r2SCAN+rVV10 gives monolayer TaOClI in the NbOI2 structure with alternating Cl and I bridges and metal–metal dimers across the Cl bridges (polar input structure, geometry optimized) (remark: not checked against measurements; it has no polar well) a repeat distance along the metal-oxygen chains of 3.850 Å, a unit-cell length along the halogen-bridged direction of 7.116 Å, a separation of the two outermost atomic planes of 3.93 Å and a metal dimerization Δ = d_long − d_short of the M–M distances across the halogen bridges of 1.314 Å.
harmonic transition-state theory on rev-vdW-DF2 predicts that the reaction Si2H6* → 2 SiH3* on Si-terminated tetragonal WSi2(112) precovered with 14.5 Si per nm² (surface cell area 1.24 nm²) (remark: this method missed its lab check on clean surfaces' barriers; the surface itself rearranges; the layer rearranges into a lower form than its reference; an adsorbed state may be short-lived; the search may have missed a lower arrangement of the layer) has a log10(kf/s⁻¹) at 200 °C of 0.6, a log10(kf/s⁻¹) at 300 °C of 2.4 and a log10(kf/s⁻¹) at 400 °C of 3.7.
r2SCAN molecular dynamics gives the recoil ejection of MoCl3 from the surface of monolayer of MoS2, then modified (added Cl: 2.9 per nm²) (kick along the outward normal to the group MoCl3 as a whole, which has 2 Mo-S bonds to the surface and whose Mo lies 2.06 Å below the highest atom, 1.40 nm² cell at 0 K, one trajectory after a recoil of 1.534 eV, the departing fragment being the kicked atoms with any ligands that hung on them, less any that have broken away) a rise of the leaving fragment at t = 45.73 fs of 0.51 Å, a rise of the leaving fragment at t = 117.92 fs of 1.02 Å and a rise of the leaving fragment at t = 245.32 fs of 1.50 Å.
rev-vdW-DF2 predicts that solid Pd(C7H5O2)2 (C7H5O2 has SMILES O=c1cccccc1[O-]) (crystalline molecular solid, P21/c symmetry, primitive-cell Z = 4) has an average length of the Pd–O bonds of 1.992 Å, a shortest intermolecular oxygen–hydrogen contact distance of 2.28 Å, a minimum intermolecular C–C distance of 3.27 Å, a shortest intermolecular carbon–hydrogen contact distance of 2.72 Å and a minimum intermolecular Pd–Pd distance of 3.78 Å.